Computed values

With r2SCAN+rVV10 shifted to the HSE06 gap, we obtain for ordered Hg0.5Cd0.5S [Pmn21] a refractive index at 589 nm (along a) of 2.64, a refractive index at 589 nm (along b) of 2.63 and a refractive index at 589 nm (along c) of 2.68. With HSE06, we obtain for C10H12CuN4O4 [P21/c] a sizes of the largest moments within atomic spheres (Cu) of 0.72 μB. Calculations on In2Bi [Fmmm] with r2SCAN+rVV10 yield a unscreened plasma energy of free electrons of 8.27 eV, a least unscreened plasma energy over polarisations of 7.35 eV, a lowest plasmon of 11.43 eV, a plasmonic quality −ε1/ε2 at 633 nm of 0.86, a sunlight absorbed by an opaque piece of 19 % and a daylight through a 10 nm film of 9 %. With r²SCAN, we obtain for alpha-LiUO2(AsO4) [P-1] a volume of 14 Å³/atom.